Simulation summary

According to r²SCAN, MoFe11C4 (space group P1, triclinic) has a volume of 10.0 Å^3/atom.